Calculated properties

CuLiBaSi (space group R3m) by DFT-HSE06 (remark: doubtful: it includes the strain energy of another functional's geometry) => ΔEf -0.3 eV/atom